r²SCAN+rVV10 predicts that the (112̄0) facet of Ge1 Se1 Sn1 Te1 (R3m) (film thickness 8.3 Å) has an ionization energy of 4.78 eV.